DFT results

| compound | symmetry | functional | result |
|---|---|---|---|
| AuY | Cmcm | r²SCAN | spectral width of the hyperbolic regime 0.00 eV; average interband ε₂ between 800 and 2500 nm 42 |
| InMo4Se8 | F-43m | HSE | computed minimum direct band gap 0.96 eV |
| Y4GeSb2As | P2/m | r2SCAN+rVV10 | lightness (L*) 63; colour parameter a* 2; b* coordinate in CIELAB colour space 4; metric chroma C*ab 4 |
| CuBiBa2S5 | Cmc2_1 | HSE | max abs(m) in Cu atomic spheres 0.52 Bohr magnetons; max abs(m) in S atomic spheres 0.34 Bohr magnetons |
| Cr3Si-type PtV3 | - | r²SCAN | bulk modulus 212 GPa |
| Bi2AcLi2Cs | P-3m1 | r2SCAN with spin–orbit coupling | spin-orbit-induced spin splitting in the valence band 0.00 meV; spin-splitting coefficient αVB 0.00 eV Å; conduction-band spin splitting Δc 0.00 meV; CB spin-splitting coefficient α 0.00 eV Å |
| Sb2OF8 | C2/m | r2SCAN+rVV10 | dNN(Sb–F) 1.85 angstrom; dNN(Sb–O) 1.88 angstrom |
| vacancy-ordered double perovskite CrCs2I6 | - | r2SCAN+U+rVV10 | cell volume per atom 40.2 Å3/atom |
| PdRhYSi2 | I-4m2 | r²SCAN | abs(CQ) for Pd 25.4 MHz; highest Pd NQR frequency 7.61 MHz; principal component of the electric field gradient at the silicon site -0.84 ×10²¹ V/m²; asymmetry parameter η of the Si EFG tensor 0.46 |
| NbAmCu2Ra2O8 | P4/mmm | r²SCAN | cell volume per atom 13.9 Å3/atom |
| CuLaSrGe3 | Fmmm | r²SCAN | bulk modulus 70 GPa |
| Cu2Y2O2SeS | P4mm | r²SCAN | principal component of the electric field gradient at the copper site 1.39 ×10²¹ V/m²; asymmetry parameter η of the Cu EFG tensor 0.46; abs(CQ) for Cu 7.38 MHz; highest Cu NQR frequency 3.82 MHz; principal component of the electric field gradient at the oxygen site 1.10 ×10²¹ V/m²; asymmetry parameter η of the O EFG tensor 0.24 |
| LiTlMoCl6 | C2 | r2SCAN+U+rVV10 | cell volume per atom 26.8 Å3/atom |
| Sm4Ge3S12 | R3c | r²SCAN | dNN(Ge–S) 2.20 angstrom; dNN(Sm–S) 2.83 angstrom |
| CuNa3As3 | C2/m | r²SCAN | electronic density of states at the Fermi level N(EF) 0.25 per eV per atom |
| Sr2ZnBiSb | P21/m | r2SCAN+rVV10 | ωp 0.48 eV; root mean square (RMS) electron velocity on the Fermi surface 2.86 ×10⁵ m/s; product of resistivity and mean free path 634 ×10⁻¹⁶ Ω m²; lowest free-carrier plasma energy 0.35 eV; max. plasma freq. 0.63 eV; best-axis ρλ 393 ×10⁻¹⁶ Ω m² |
| GaYBa2S5 | P-1 | r2SCAN+rVV10 | Pugh's ratio B/G 1.71; vl 4.27 km s⁻¹; shear wave velocity 2.45 km s⁻¹; mean sound velocity vm 2.72 km s⁻¹; characteristic Debye temperature Θ 273 K; κph,min 0.58 W/(m·K) |
| Al2Cu4Mg3 | C2/m | r²SCAN | dip position in the reflection spectrum 460 nm; reflectance at the dip minimum 55 % |
| AlNiP | F-43m | r²SCAN | computed bandgap energy 0.00 eV |
| Ir4GeSi3 | Pm | r²SCAN | ωp 4.36 eV; root mean square (RMS) electron velocity on the Fermi surface 4.80 ×10⁵ m/s; product of resistivity and mean free path 13.6 ×10⁻¹⁶ Ω m²; lowest free-carrier plasma energy 2.34 eV; max. plasma freq. 6.26 eV; best-axis ρλ 7.66 ×10⁻¹⁶ Ω m² |
| Ga3Zn4MgY2 | P-4m2 | r²SCAN | elastic modulus c11 145 GPa; elastic modulus c12 36.8 GPa; elastic modulus c13 55.9 GPa; elastic modulus c33 132 GPa; elastic modulus c44 52.8 GPa; elastic modulus c66 53.7 GPa |
| Bi2PtSr | Cmcm | r2SCAN+rVV10 | bulk resistivity times mean free path along the axis where the product is largest 48.9 ×10⁻¹⁶ Ω m² |
| Ti4AsN2S | P-6m2 | r²SCAN | cell volume per atom 12.5 Å3/atom |
| Pd3Ag2Au3 | Immm | r²SCAN | optical reflectivity R at 450 nm 52 %; optical reflectivity R at 550 nm 56 %; optical reflectivity R at 633 nm 60 %; optical reflectivity R at 650 nm 61 % |